Computed values

crystal	symmetry	case	theory	remark	result
erbium gallium oxide Er3GaO	Pm-3m, cubic	-	r2SCAN-L	doubtful: the average over energy may be far from the value at the Fermi level itself, and can even change the other way	DOS within ~0.4 eV of EF 1.148 states/eV per atom
barium zirconium tantalum oxide Ba3ZrTa2O9	P4/mmm, tetragonal	-	HISS	-	DOS within ~0.4 eV of EF 0.160 states/eV per atom
Sc4CuSeS2	P2/m, monoclinic	-	r2SCAN	-	DOS within ~0.4 eV of EF 0.531 states/eV per atom
In3GeO6	Cmc21	Al substituting for In (5-fold site), 1 in 12	LDA	-	DOS within ~0.4 eV of EF 0.117 states/eV per atom
Ba4CaAl5Sn	P-6m2	neutral Al vacancy (3-fold site), 33-atom cell	r2SCAN+SOC	doubtful: the average over energy may be far from the value at the Fermi level itself, and can even change the other way	DOS within ~0.4 eV of EF 0.331 states/eV per atom
magnesium scandium germanide MgSc2Ge2	P4/mbm, tetragonal	neutral C interstitial (C_{i}), 30-site supercell	HISS	-	DOS within ~0.4 eV of EF 0.245 states/eV per atom
platinum palladium silicide Pt2PdSi4	R-3m, rhombohedral	neutral N interstitial (N_{i}), 28-site supercell	SOGGA	-	DOS within ~0.4 eV of EF 0.329 states/eV per atom
titanium silicide Ti3Si	Pm-3n, cubic	Ti-site Hf (Hf_{Ti}), on 1 of 24 sublattice sites	MS-PBEl	-	DOS within ~0.4 eV of EF 1.329 states/eV per atom
Y-Hf-Ni compound YHf2Ni9	C2/m, monoclinic	neutral Hf on the Ni site (Hf_{Ni}) (site 3 of 3), 36-site supercell	r2SCAN+rVV10	-	DOS within ~0.4 eV of EF 0.793 states/eV per atom
V-Cr-Pd compound VCrPd6	P4/mmm, tetragonal	neutral C interstitial (C_{i}), 32-site supercell	MVS	-	DOS within ~0.4 eV of EF 0.920 states/eV per atom; electron spin polarization in an energy window around EF 56.54 %; net μ_spin per cell 18.3 μB; maximum spin magnetic moment on a single atom 3.575 μB
Ir6Zn3Al2Ga	Cmmm	-	HSE06	-	DOS within ~0.4 eV of EF 0.182 states/eV per atom; ΔE_mix vs. P4/mmm Ir2ZnAl and P4/mmm Ir2ZnGa 0.346 meV per atom
Pd-In compound Pd3In	Pm-3m, cubic	-	HSE06	-	DOS within ~0.4 eV of EF 0.515 states/eV per atom
NbO-type WN	-	neutral W-site vacancy (V_{W}), 48-site supercell	HSE06	-	DOS within ~0.4 eV of EF 0.202 states/eV per atom
LaPt4Al3	R-3m	-	optB88-vdW	-	DOS within ~0.4 eV of EF 0.302 states/eV per atom
W-Ir-Rh compound WIrRh2	Amm2, orthorhombic	-	r2SCAN	-	DOS within ~0.4 eV of EF 0.647 states/eV per atom
LaRh2B2N	I4/mmm, tetragonal	-	HSE06	-	DOS within ~0.4 eV of EF 0.129 states/eV per atom